* ZrSSe, free-standing 2D crystal: HSEsol (remark: doubtful) E_vac − E_CBM 5.52 eV
* CsRbTeI6 [No. 216], +1.5% strain applied along the [001] axis: DFT (PBEsol) me* 0.24 m_0
* zincblende copper(I) iodide: DFT (PBEsol) calculated minimum direct band gap 1.192 eV; vs expt.: band gap = 3.1 eV (zincblende)
* GaAl2AsSb2 [No. 44]: DFT (r2SCAN) calculated minimum direct band gap 0.922 eV